LAK + Boltzmann transport with a constant mean free path run on monoclinic RbTe₆ in C2/c, r2SCAN-relaxed structure, b < a < c (remark: the same calculation in r2SCAN missed its lab check; without dispersion, so weakly bound layers or chains may lie too far apart; so anisotropic that a polycrystal's value can lie far from the mean; numerically unsure, as it hardly conducts in one direction) finished: ordinary weak-field Hall coefficient at 295 K (negative if electron-like) (averaged over directions) = 36.7 ×10⁻¹⁰ m³/C
r²SCAN+rVV10 run on zinc blende AlN co-doped with 4.17% Mg and 4.17% Sn on the cation sites, 0 GPa, Al₄₄Mg₂Sn₂N₄₈ quasirandom supercell, single configuration finished: effective coordination number of N = 3.9, mean bond length of N = 1.901 Å
transition-state theory on HSE06-D3(BJ)//r²SCAN+rVV10 run on model native oxide of Cu: Cu₂O(100), bridging OH coverage 5.6 per nm², H2 adsorbed on a full inhibitor layer of 3-hexyne (bound by hexyne + H* → C6H11*; 2.8 per nm²), in-plane cell area 1.43 nm², pressure of the gas 10 Pa (remark: r2SCAN+rVV10 missed its lab check on layers' densities and losses) finished: log10 of the equilibrium fractional coverage by the intact molecule, ignoring reactions (250 °C) = -8.1
r²SCAN+rVV10 run on a-Si:H (10% H, H₁₂Si₁₀₈ cell), reaction Si-H + HF → Si-F + H2 of one molecule with one Si-H bond, for a typical Si–H bond of 1.5 Å, d(Si–H) = 1.50 Å and d(Si–Si) = 2.35, 2.36, 2.36 Å at the attacked Si, departing H coordinated to 1 Si (remark: barely checked against measurements; a learned potential made the glass; some cells of the glass have a lower form; probably about 0.2 eV too low, to judge by coupled cluster on molecules) finished: transition-state energy (relative to the free gas and the empty glass) = 1.34 eV
r²SCAN+rVV10 on rescaled rev-vdW-DF2 geometries run on one Zn atom replacing one Al atom 1.1 Å under the Al-terminated (110) face of Al₃Ti (remark: the same calculation in rev-vdW-DF2 missed its lab check on pure metals) finished: substitution energy (Zn taken from solid Zn, Al returned to solid Al) = 0.61 eV, segregation energy (from the like site 4.0 Å deep, negative if this site is favored) = 0.00 eV
r²SCAN+rVV10 run on Sr and Zr co-doped wurtzite GaN (4.17% and 4.17% of cation sites, respectively), 0 GPa, Ga₄₄Sr₂Zr₂N₄₈ quasirandom supercell, single configuration finished: density = 6.020 g/cm³, effective polar phonon frequency (perpendicular to c) = 533 cm-1, effective polar phonon frequency (along c) = 495 cm-1
r²SCAN-D4//ωB97X-D3(BJ) run on the gas-phase dissociative electron attachment e⁻ + HiPr-fmd → iPr-fmd + H⁻, parent molecule: N,N'-diisopropylformamidine (remark: not checked against measurements) finished: thermochemical threshold energy at 0 K = 3.18 eV
ωB97M-V//r²SCAN+rVV10 run on ZnF₂(110) with an extra ZnF₂ formula unit, reaction Zn* + F* + Sn(acac)2(g) → Zn(acac)* + SnF(acac)(g) at the added Zn atom (originally bonded to 5 F), surface unit cell of 1.65 nm² (remark: not checked against measurements) finished: reaction energy of the ligand's uptake = -1.13 eV